Hf3VC4 [Pm-3m] / HSE06 hybrid DFT / density of states within about 0.2 eV of the Fermi level: 0.234 states/eV per atom / shear modulus (Hill average): 199.9 GPa / Young's modulus (Hill average): 476.3 GPa / elastic constant C11: 530.2 GPa / elastic constant C12: 121.0 GPa / elastic constant C44: 196.8 GPa
NiIn2 [Fm-3m], +2% biaxial strain parallel to (001), zero out-of-plane strain / r2SCAN meta-GGA / density of states within about 0.2 eV of the Fermi level: 0.446 states/eV per atom / mean Fermi velocity: 9.758 10⁵ m/s / energy relative to the unstrained cell: 9.898 meV/atom / mean in-plane stress, positive in tension: 3.828 GPa
TiFeNiAl [F-43m], +3% biaxial strain in the (001) plane / PBEsol+SOC / density of states within about 0.2 eV of the Fermi level: 0.774 states/eV per atom / largest spin moment on one atom: 0.275 μB / largest orbital moment on one atom, in size: 0.008 μB
La2PdZnAs2O2 [P-4m2], [100] axis strained uniaxially by +1.6% / MS-B86bl / density of states within about 0.2 eV of the Fermi level: 0.442 states/eV per atom
Mn6N [P-31m] / DFT (PBEsol) / density of states within about 0.2 eV of the Fermi level: 1.055 states/eV per atom / shear modulus (Hill average): 162.2 GPa / Young's modulus (Hill average): 414.9 GPa / elastic constant C11: 527.2 GPa / elastic constant C12: 196.2 GPa / elastic constant C13: 214.6 GPa
Cu2Si [P-62m], same cell size and shape as Pd2Si / r2SCAN meta-GGA / density of states within about 0.2 eV of the Fermi level: 0.405 states/eV per atom
ZnLaNi2As2 [P-3m1] / DFT-LDA / density of states within about 0.2 eV of the Fermi level: 0.558 states/eV per atom
Au5Ag [P4/mmm] / HSE06 hybrid DFT / density of states within about 0.2 eV of the Fermi level: 0.252 states/eV per atom
VMoN [Imma] / DFT-LDA / density of states within about 0.2 eV of the Fermi level: 0.495 states/eV per atom
WMnNiAl [F-43m] / rev-vdW-DF2 / density of states within about 0.2 eV of the Fermi level: 1.164 states/eV per atom / mean Fermi velocity: 2.496 10⁵ m/s
Pt2Au [Immm] / rMS-RPBEl / density of states within about 0.2 eV of the Fermi level: 1.360 states/eV per atom / mean Fermi velocity: 3.484 10⁵ m/s
Ta3Nb2 [I4/mmm] / DFT (PBEsol) / density of states within about 0.2 eV of the Fermi level: 1.457 states/eV per atom / shear modulus (Hill average): 57.12 GPa / Young's modulus (Hill average): 156.3 GPa / elastic constant C11: 282.8 GPa / elastic constant C12: 158.0 GPa / elastic constant C13: 152.5 GPa
ZrMoC [P31m] / HSE12 / density of states within about 0.2 eV of the Fermi level: 0.344 states/eV per atom
Co2Cu2Al [I4/mmm] / HSE06 hybrid DFT / density of states within about 0.2 eV of the Fermi level: 0.289 states/eV per atom / spin polarisation near the Fermi level: -14.70 % / largest spin moment on one atom: 1.864 μB
LiMoOsAl [F-43m], under biaxial strain of +2.4% in the (001) plane / r2SCAN meta-GGA / density of states within about 0.2 eV of the Fermi level: 0.096 states/eV per atom / energy relative to the unstrained cell: 13.45 meV/atom / mean in-plane stress, positive in tension: 6.458 GPa
Ti2NP [R3m], same cell size and shape as Ti2NAs / r2SCAN+SOC / density of states within about 0.2 eV of the Fermi level: 0.150 states/eV per atom
NbZnI4 [C2/m], on the lattice of NbCdI4 / HISS (remark: doubtful: the cells may be in different spin or electronic states, so their differences needn't come from the stated change) / density of states within about 0.2 eV of the Fermi level: 0.358 states/eV per atom
Zr6WPt [I4/mmm], -1.6% uniaxial strain along [110] / vdW-DF-cx / density of states within about 0.2 eV of the Fermi level: 1.136 states/eV per atom
rock-salt scandium monoselenide / DFT (PBEsol) / density of states within about 0.2 eV of the Fermi level: 0.594 states/eV per atom / mean Fermi velocity: 6.679 10⁵ m/s / Drude plasma energy (mean over directions): 6.118 eV / resistivity times mean free path, ρλ (mean over directions): 9.336 10⁻¹⁶ Ω m² / energy relative to the P63/mmc structure: 38.78 meV/atom
ZrNi2Sn [P63/mmc] / WC / density of states within about 0.2 eV of the Fermi level: 0.698 states/eV per atom
SrZn2GeSi [I4mm] / HSE06 hybrid DFT / density of states within about 0.2 eV of the Fermi level: 0.145 states/eV per atom
TaW5 [Cmmm], [001] axis strained uniaxially by -2.4% / HSE06 hybrid DFT / density of states within about 0.2 eV of the Fermi level: 0.258 states/eV per atom / energy relative to the unstrained cell: 11.21 meV/atom / uniaxial stress, positive in tension: -9.361 GPa
Ti2NbAu [Fm-3m] / DFT (PBEsol) / density of states within about 0.2 eV of the Fermi level: 0.639 states/eV per atom / mean Fermi velocity: 2.933 10⁵ m/s / shear modulus (Hill average): 66.68 GPa / Young's modulus (Hill average): 176.2 GPa / elastic constant C11: 258.0 GPa / elastic constant C12: 117.4 GPa
Ti2Pd2Ni2InAl [P-4m2] / r2SCAN meta-GGA / density of states within about 0.2 eV of the Fermi level: 0.756 states/eV per atom
Hf2S3Te [P3m1] / AM05+SOC / density of states within about 0.2 eV of the Fermi level: 0.237 states/eV per atom
rock-salt indium monoarsenide, +2% biaxial strain parallel to (001), zero out-of-plane strain / AM05 / density of states within about 0.2 eV of the Fermi level: 0.612 states/eV per atom / mean Fermi velocity: 8.002 10⁵ m/s
Na3VH6 [R-3] / r2SCAN meta-GGA (remark: doubtful: the run may have ended in a false, metastable or unconverged electronic or spin state) / density of states within about 0.2 eV of the Fermi level: 0.532 states/eV per atom / spin polarisation near the Fermi level: 100 %
SnGe3 [P-4m2], +1% biaxial strain parallel to (001), zero out-of-plane strain / r2SCAN meta-GGA / density of states within about 0.2 eV of the Fermi level: 0.039 states/eV per atom / energy relative to the unstrained cell: 1.919 meV/atom / mean in-plane stress, positive in tension: 1.348 GPa
TiRhPdAg [Pmmm], same cell size and shape as ZrRhPdAg / TPSS / density of states within about 0.2 eV of the Fermi level: 0.401 states/eV per atom / mean Fermi velocity: 2.629 10⁵ m/s
BaSrMg2 [P4/mmm] / MS0 / density of states within about 0.2 eV of the Fermi level: 0.900 states/eV per atom / mean Fermi velocity: 4.097 10⁵ m/s
D019 MoIr3, under biaxial strain of +1.5% in the (0001) plane / DFT (PBEsol) / density of states within about 0.2 eV of the Fermi level: 0.605 states/eV per atom / energy relative to the unstrained cell: 13.73 meV/atom / mean in-plane stress, positive in tension: 10.12 GPa
ZrMoZn4 [F-43m] / HSE06 hybrid DFT / density of states within about 0.2 eV of the Fermi level: 0.319 states/eV per atom